Calculated properties

| Crystal | Space group | Case | Theory | Remark | Result |
|---|---|---|---|---|---|
| the gas-phase reaction MoCp2 + Si(NH2)(OSiH3)3 → MoH(NHSi(OSiH3)3)Cp2 | - | second reactant: a molecular model of an amino group on oxide; surface modeled: silicon oxynitride | ωB97X-D3(BJ) | - | activation entropy at 298 K and 1 bar (from separated reactants, triplet path) -200.7 J/(mol K); zero-point contribution to the activation enthalpy (from separated reactants, triplet path) -3.9 kJ/mol |
| diamond cubic elemental silicon | - | gold at a substitutional site adjacent to tellurium at a substitutional site, charge +1, spin 1, about C3v symmetry, nucleus: Si with 4 Si at 2.32 to 2.36 Å, 3.69 Å from the atom with the most spin, mean of 3 alike | PBEsol on HSE06 geometries | the ground state is unsure | net spin on the atom (in its Voronoi cell) 0.012 electrons |
| orthorhombic palladium monosilicide | Pnma, #62 | freestanding 0.52 nm (010) film, 3-atomic-layer-thick film | r²SCAN | not checked against measurements | excess energy over the bulk crystal (0 K) 0.492 eV/atom; excess energy per nominal surface area (0 K) 1.38 J/m² |
| non-crystalline HfO₂ carrying 6.7 OH per nm² of surface | - | O atom (in C4H10O3P; bonded to P; accepting 2 H bonds from O) of reacted BuPO3H2 (split into C4H10O3P (on Hf) and H (on O)), adsorbed at an areal density of 0.42/nm² | r2SCAN ΔSCF on r2SCAN+rVV10 geometries | its lab check passed, but had no case like this; one small patch, and a learned potential made the glass; other products may be lower | core-level O 1s binding energy (from the vacuum level of the adsorbate-free surface, calibrated to one measured line) 535.45 eV; core-level O 1s binding-energy shift (relative to the substrate's own line) 1.10 eV; initial-state part of the O 1s shift (relative to the substrate's own line) 0.02 eV; final-state (screening) part of the O 1s shift (relative to the substrate's own line) 1.08 eV |
| α-cristobalite SiO2(101) with 4.9 single silanols per nm² | - | C atom (in C3H9O3Si; bonded to 3 H and Si; one of 2 alike) of the adsorbed product of the step O-SiMe3* + O3 → O-SiMe2(OOOMe)* (earlier: SiMe3(NMe2) binds at O-H and loses NMe2 as HNMe2), coverage 0.61 per nm² | PBEsol ΔSCF on r2SCAN+rVV10 geometries | not checked against measurements; the product may have lower forms | core-level C 1s binding-energy shift (relative to C bonded to 3 H and Si in gaseous SiMe3(NMe2)) 0.15 eV |
| rutile titania | P4₂/mnm, #136 | substitutional iridium on the titanium site, net charge -1 e | r²SCAN | such values missed their lab check | initial-state O 1s binding-energy shift from the perfect crystal (mean over 6 atoms 2.0 Å from the defect's centre) 0.35 eV; initial-state O 1s binding-energy shift from the perfect crystal (mean over 4 atoms 3.5 Å from the defect's centre) -0.01 eV; initial-state O 1s binding-energy shift from the perfect crystal (mean over 3 atoms 3.6 Å from the defect's centre) -0.02 eV |
| the reaction SiI3N(C(CH3)(NCH(CH3)2))(CH(CH3)2)* → SiI2N(C(CH3)(NCH(CH3)2))(CH(CH3)2)* + I* on Ni/Si-terminated NiSi(010) (axes b < a < c) | - | - | harmonic transition-state theory on r2SCAN+rVV10//rev-vdW-DF2 | the same calculation in rev-vdW-DF2 missed its lab check on barriers; the surface itself rearranges; a lower, chelated state may have been missed | log10 of the forward rate constant in s⁻¹ (200 °C) 10.3; log10 of the forward rate constant in s⁻¹ (300 °C) 10.5; log10 of the forward rate constant in s⁻¹ (400 °C) 10.6 |
| a 3-atom Sb cluster on bare wurtzite ZnO(10-10) | - | lowest form found, unreacted with the surface | r2SCAN+rVV10 | this method missed its lab check | binding energy per atom against isolated adatoms (positive if bound) 0.83 eV; energy to detach one atom as an isolated adatom 0.92 eV; binding energy per atom against free atoms (positive if bound) 2.63 eV |
| the reaction Co(tmeda)Cl2* → Co(tmeda)Cl* + Cl* on Co/Si-terminated CoSi(100) precovered with 5.1 CH3 per nm² | - | 1.56 nm² cell, tmeda: tetramethylethylenediamine | harmonic transition-state theory on RPBE//rev-vdW-DF2 | the barrier may be too high, as the path starts above the reactants' lowest state; may be too fast, as any rise to the separated fragments isn't counted; the reactant is unbound in this method, so this means little | log10 of the forward rate constant in s⁻¹ (200 °C) 0.3; log10 of the forward rate constant in s⁻¹ (300 °C) 2.3; log10 of the forward rate constant in s⁻¹ (400 °C) 3.8 |
| N diffusion along the Σ7 (321)[-111] symmetric tilt grain boundary in bcc Mo | - | - | PBEsol | the same calculation in r2SCAN missed its lab check | migration barrier of the interstitial N (along [-111]) 0.44 eV; migration barrier of the interstitial N (along [1-45]) 2.25 eV |
| (001)-cut slab of θ-Al₂O₃ (C2/m) with 6 cationic layers and vacuum on both sides | - | Miller indices referred to a 11.8 × 2.9 × 5.6 Å cell, 2×1 surface cell, 5 H₂O adsorbed per 34 Å² cell on each surface | LDA on r2SCAN+rVV10 geometries | the same calculation in r2SCAN+rVV10 missed its lab check | energy change from the bare film (per H2O taken up, negative if favorable) -1.718 eV |
| amorphous multicomponent oxide with In, Ga and Zn cations in a mole ratio of 2:1:3 | - | O atom (bonded to 2 In and 2 Ga; 3.66 Å from the defect) at interstitial H (charge -1; as a hydroxyl; nearest metals Zn at 2.4 Å, Ga at 2.5 Å, Ga at 2.5 Å, Ga at 2.6 Å and Zn at 3.3 Å) | HSE06 on r2SCAN geometries | such values missed their lab check; a learned potential made the glass; metals trap two of the electrons, and in HSE06 such forms are almost never as stable as charge +1; includes a lasting rearrangement of the glass | quadrupole coupling C_Q of ¹⁷O 4.12 MHz |
| amorphous InGaZnO₄ generated with a cooling rate of 3 K/ps | - | Ga atom (bonded to 4 O; 2.75 Å from the defect) at an O vacancy holding two H (charge 0; as two H on metals; the missing O was bonded to 2 In and 2 Zn; nearest metals In at 2.0 Å, Zn at 2.0 Å, Zn at 2.2 Å, In at 2.7 Å and Ga at 3.3 Å) | r²SCAN | such values missed their lab check; a learned potential made the glass | quadrupole coupling C_Q of ⁷¹Ga -21.2 MHz; field-gradient asymmetry η 0.79 |
| Ru(0001), with a full layer of H in fcc hollows | - | Cl atom (bonded to P; one of 3 alike) of intact adsorbed PCl3, coverage 0.99 per nm² | r2SCAN on r2SCAN+rVV10 geometries | - | Bader charge of Cl (ground state) -0.54 e; Bader charge of Cl (with the core hole, counting its charge) 0.03 e; adsorbate's gain of Bader electrons with the core hole (which overstates the charge transfer) 0.71 |
| gaseous FeI(CO)3 | - | name: tricarbonyliodoiron | binary-encounter-Bethe (BEB) theory on G0W0 levels//ωB97X-D3(BJ) | not checked against measurements; a ground state's spin is unsure | electron-impact ionization rate coefficient (Maxwellian electrons, kT = 2 eV) 7.9e-16 m³/s; electron-impact ionization rate coefficient (Maxwellian electrons, kT = 3 eV) 5e-15 m³/s; electron-impact ionization rate coefficient (Maxwellian electrons, kT = 5 eV) 2.7e-14 m³/s; electron-impact ionization rate coefficient (Maxwellian electrons, kT = 10 eV) 1.2e-13 m³/s |
| the reaction AlH(EtCp)* → Al(EtCp)* + H* on Al/Ru-terminated RuAl(110) | - | - | RPBE//rev-vdW-DF2 | an adsorbate's ring lies on the surface, and has nearly left its metal; no saddle, as the path falls straight to the products; the top lies below the separated reactants or products | energy of the proposed path's top above the adsorbed reactant -0.70 eV |